Computed values

When the (001) facet of ε-FeSi-type NiSi (4.5 Å film) is calculated with SevenNet-0 (machine-learned potential), the γ_surf is 0.74 J m⁻². When the (100) facet of MnP-type MoAs [Pnma] (9.1 Å film) is calculated with PBE, the γ_surf is 1.98 J m⁻². When the (010) facet of ZrTiNbN₃ [Imm2] (8.8 Å film) is calculated with WC (remark: doubtful: it includes the strain energy of another functional's geometry), the γ_surf is 1.69 J m⁻². When the (112̄0) facet of KNdTe₂ [R3̄m] (4.6 Å film) is calculated with PBEsol, the γ_surf is 0.43 J m⁻². When the (110) facet of W₂Ni [I4/mmm] (9.0 Å film) is calculated with PBE, the γ_surf is 2.77 J m⁻². When the (112̄0) facet of ordered In₀.₈Ga₀.₂P [R3m] (6.1 Å film) is calculated with r2SCAN+D3(BJ)-ATM, the γ_surf is 0.87 J m⁻². We ran PBE on the (001) facet of AgAl₃ [C2/m] (5.0 Å film) and found that its γ_surf is 0.65 J m⁻². We ran r2SCAN on the (110) facet of AlSb [F4̄3m] (10.9 Å film) and found that its γ_surf is 0.66 J m⁻². We ran PBE on the (112̄0) facet of CaGaGeH [P3m1] (4.2 Å film) and found that its γ_surf is 0.72 J m⁻². We ran PBE on the (010) facet of VPtNi [Imm2] (9.1 Å film) and found that its γ_surf is 2.75 J m⁻². When the (100) surface of Sc4AlN5 [C2/m] (4.5 Å film) is calculated with SevenNet-0+D3(BJ) (machine-learned potential), the γ_surf is 3.66 J m⁻². We ran PET-OMAD-S (machine-learned potential) on the (112̄0) facet of ordered K₀.₈Na₀.₂Cl [R3̄m] (6.6 Å film) and found that its γ_surf is 0.27 J m⁻². When the (110) facet of ordered Hf₀.₅Ti₀.₅N [P4/mmm] (6.5 Å film) is calculated with PBEsol (remark: doubtful: it includes the strain energy of another functional's geometry), the γ_surf is 1.55 J m⁻². When the (100) surface of La3SiI5 [P-1] (7.8 Å film) is calculated with LDA (remark: doubtful: it includes the strain energy of another functional's geometry), the γ_surf is 0.31 J m⁻². When the (100) facet of perovskite LaInO₃ (8.9 Å film) is calculated with PET-OMAD-S (machine-learned potential), the γ_surf is 0.87 J m⁻². We ran PBE on the (110) facet of zinc-blende ZnS (5.8 Å film) and found that its γ_surf is 0.45 J m⁻². When the (100) facet of HfCoNiSi₂ [I4̄m2] (5.5 Å film) is calculated with PET-OMat-S (machine-learned potential), the γ_surf is 2.23 J m⁻². When the (0001) facet of β-Sn₃N₄ (8.6 Å film) is calculated with PBEsol, the γ_surf is 1.71 J m⁻². We ran LDA on the (010) facet of LaCu₂InO₄ [C2/m] (9.1 Å film) (remark: doubtful: it includes the strain energy of another functional's geometry) and found that its γ_surf is 0.76 J m⁻². When the (100) facet of Ga₂BAsSb₂ [Imm2] (5.9 Å film) is calculated with LDA, the γ_surf is 0.68 J m⁻². We ran SevenNet-0 (machine-learned potential) on the (112̄0) facet of Al₂CTe [R3m] (5.5 Å film) and found that its γ_surf is 0.56 J m⁻². We ran PBEsol on the (010) facet of CGeSi₄ [Imm2] (7.2 Å film) and found that its γ_surf is 1.15 J m⁻². We ran PW91 on the (100) surface of MoNi3 [Pmmn] (4.1 Å film) (remark: doubtful: it includes the strain energy of another functional's geometry) and found that its γ_surf is 2.09 J m⁻². When the (112̄0) facet of ordered InP₀.₅Sb₀.₅ [P3m1] (6.6 Å film) is calculated with PBE (remark: doubtful: it includes the strain energy of another functional's geometry), the γ_surf is 0.37 J m⁻².